ordered Na0.5Li0.5Se in P3m1 was studied in r2SCAN, where its directional harmonic mean hole mass ⟨1/m_h*⟩⁻¹ equals 1.117 m_e and its energy per atom referenced to the P63/mmc atomic arrangement equals -9.812 meV atom⁻¹.
PbSnTe2 in R-3m was studied in PBEsol (remark: doubtful: the gap is so narrow that the bands may be inverted), where its directional harmonic mean hole mass ⟨1/m_h*⟩⁻¹ equals 0.057 m_e. As measured, Pb0.50Sn0.50Te (alloy) has a hole mass of 0.385 m_e (4.5e+20 carriers per cm³, 77 K, electric susceptibility mass, p-type, infrared reflectivity).
Within RPBE, ordered Ba0.5Ca0.5HfO3 in Pm is found to have a directional harmonic mean hole mass ⟨1/m_h*⟩⁻¹ of 1.701 m_e.
MgSnTa2O8 in Amm2 was studied in r2SCAN, where its directional harmonic mean hole mass ⟨1/m_h*⟩⁻¹ equals 1.517 m_e.